First-principles data

crystal	space group	method	result
HfInTe₂	P3̄m1	r²SCAN+rVV10	permittivity at 633 nm (ε1) -0.74; permittivity at 633 nm (ε2) 8.3
Heusler Co₂FeGe	-	DFT (r2SCAN)	states at the Fermi level per eV per atom of its element (Co 3d) 0.11; states at the Fermi level per eV per atom of its element (Fe 3d) 0.055; states at the Fermi level per eV per atom of its element (Ge 4s) 0.034; states at the Fermi level per eV per atom of its element (Ge 4p) 0.20